Computed values

rev-vdW-DF2 predicts that an ordered monolayer of the phosphonic acid C6H6F9O3P (R-PO(OH)2 → RPO3H* + ½ H2, R = 1H,1H,2H,2H-perfluorohexyl) on adsorbate-free Co(0001) surface (2.72 molecules per nm², 1 per cell) (remark: not checked against measurements; uncertain by about 0.2 μB) has a spin moment change Δms of the FM slab on coating of 0.0 μB per molecule.